Computed values

According to SevenNet-0 (machine-learned potential), Pb2ZrHfO6 (space group Pmm2, No. 25) has a cell volume per atom of 15 Å³ per atom.
At the GGA-PBE level, ZrTi2N3 (space group P-3m1) shows an electronic DOS in a window of about ±0.2 eV centered on the Fermi energy of 0.361 states/eV per atom.
At the SCAN level, In4SiO8 (space group C2/m) shows a me* of 0.25 mₑ.
According to HSE06@PBE, MgZnGa4O8 (space group F-43m, No. 216) ((110) biaxial strain, ε = +2.4%) has a calculated Eg^dir of 3.978 eV. As measured, unstrained Zn0.5Mg0.5Ga2O4 (alloy, spinel, Fd-3m) has an optical gap of 4.75 eV (single crystal, pseudo-direct, optical absorption).
At the GGA-PBE level, Fe2CoNiB2 (space group Pma2, No. 28) shows a total magnetic moment per atom of 0.8 μB/atom.
According to RPBE, Ir2N (space group P6_3/mmc, No. 194) has an electronic DOS in a window of about ±0.2 eV centered on the Fermi energy of 0.936 states/eV per atom.
At the PET-OMAD-S (machine-learned potential) level, Al4Sb3As (space group Amm2, No. 38) ((001) biaxial strain, ε = +0.8%) shows a strain energy of 0.880 meV/atom and a mean in-plane normal stress in the tension-positive convention of 0.639 GPa.
At the PET-OMat-S (machine-learned potential) level, C15 SrPd2 shows an aggregate compressional wave velocity VP of 3.855 km/s, a transverse sound velocity vt of the polycrystalline aggregate of 1.954 km/s and a Debye temperature (elastic) of 237.1 K.